Task: estimate the vdW-DF-C09 result for Y2ScAlN4 [No. 47] (remark: doubtful: it includes the strain energy of another functional's geometry).
Answer: formation energy per atom -1.90 eV/atom

Task: estimate the HSE06+D3(BJ) result for C18H12N2Se2 [P-1] (remark: doubtful: it relaxed to a cell whose proportions differ from the given one's by over 8%).
Answer: formation energy per atom 0.05 eV/atom

Task: estimate the DFT-LDA result for Au3In2 [No. 166].
Answer: formation energy per atom -0.11 eV/atom

Task: estimate the LDA+SOC result for Au5Ag4Bi [No. 156] (remark: doubtful: it includes the strain energy of another functional's geometry).
Answer: formation energy per atom 0.23 eV/atom

Task: estimate the DFT (PBEsol) result for Cd4Be3S6Se [No. 160].
Answer: formation energy per atom -0.66 eV/atom

Task: estimate the DFT (PBEsol) result for Sn4SSeTe2 [No. 65].
Answer: formation energy per atom -0.31 eV/atom

Task: estimate the DFT (PBEsol) result for BePb5S4Te2 [No. 156].
Answer: formation energy per atom -0.30 eV/atom

Q: What does PBEsol+D3 give for Sr4CaO5 [No. 87]?
A: The formation energy per atom is -3.17 eV/atom.

Task: estimate the DFT (PBEsol) result for TaNb2MoC4 [P1] (P1 order).
Answer: formation energy per atom -0.48 eV/atom

Task: estimate the SCAN result for MoCoNi2Si5 [No. 44] (remark: doubtful: it includes the strain energy of another functional's geometry).
Answer: formation energy per atom -0.30 eV/atom

Q: What does r2SCAN meta-GGA give for PtPdAgGa [P4mm]?
A: The formation energy per atom is -0.45 eV/atom.

Q: What does PET-OMat-S (machine-learned potential) give for CoPtFe6 [P-6m2] (remark: not the ground state)?
A: The formation energy per atom is 0.03 eV/atom.

Q: What does MACE-MPA-0 (machine-learned potential) give for Ba3CaO4 [No. 65]?
A: The formation energy per atom is -2.63 eV/atom.

Task: estimate the DFT (PBEsol) result for ZrNb2AlC2 [P63/mmc].
Answer: formation energy per atom -0.72 eV/atom

Task: estimate the DFT (PBEsol) result for Sc3Ti5P8 [No. 166].
Answer: formation energy per atom -1.32 eV/atom

Q: What does DFT (PBEsol) give for Pb3SeSTe [No. 15]?
A: The formation energy per atom is -0.46 eV/atom.

Task: estimate the r2SCAN meta-GGA result for Nb2Se [No. 12] (remark: doubtful: it includes the strain energy of another functional's geometry).
Answer: formation energy per atom -0.61 eV/atom

Task: estimate the PET-OMAD-S (machine-learned potential) result for Cd4MgS4Te [No. 44].
Answer: formation energy per atom -0.72 eV/atom

Q: What does MACE-MPA-0 (machine-learned potential) give for Hf2Co6B [Fm-3m]?
A: The formation energy per atom is -0.42 eV/atom.

Task: estimate the rev-vdW-DF2 result for KSbCl4 [No. 12].
Answer: formation energy per atom -1.36 eV/atom

Task: estimate the HSE06 hybrid DFT result for SbTiO3 [No. 160].
Answer: formation energy per atom -2.15 eV/atom

Task: estimate the MS2 result for Pd9InSn2 [P4/mmm] (remark: doubtful: it includes the strain energy of another functional's geometry).
Answer: formation energy per atom -0.53 eV/atom

Task: estimate the r2SCAN meta-GGA result for ZrMn2P2 [No. 139].
Answer: formation energy per atom -0.74 eV/atom

Q: What does PET-OMat-S (machine-learned potential) give for AgMg5 [I4/mcm]?
A: The formation energy per atom is -0.01 eV/atom.

Task: estimate the SCAN result for HfPdMnGa [No. 216] (remark: doubtful: it includes the strain energy of another functional's geometry).
Answer: formation energy per atom -0.42 eV/atom

Q: What does DFT (PBEsol) give for SrCa4Mg [P4/mmm]?
A: The formation energy per atom is -0.02 eV/atom.

Task: estimate the DFT (PBEsol) result for delta-uranium trioxide.
Answer: formation energy per atom -3.03 eV/atom
When UO3 (Pm-3m) is measured, the formation enthalpy is -290 kcal/mol (δ, 298 K, solution calorimetry).

Task: estimate the DFT (PBEsol) result for LaPtIn4Ga2 [No. 123].
Answer: formation energy per atom -0.49 eV/atom

Task: estimate the SevenNet-l3i5 (machine-learned potential) result for LiSr2AgO4 [P4/mmm].
Answer: formation energy per atom -1.79 eV/atom

Q: What does RPA@r2SCAN give for VRu [No. 74]?
A: The formation energy per atom is -0.24 eV/atom.

Task: estimate the SOGGA result for SrNiP6 [No. 12].
Answer: formation energy per atom -0.36 eV/atom

Task: estimate the RPA@r2SCAN result for tantalum disulfide (TaS2) [No. 187].
Answer: formation energy per atom -1.25 eV/atom
When TaS2 (phase not stated) is measured, the formation enthalpy is -354 kJ/mol, or -1.223 eV/atom (298.15 K).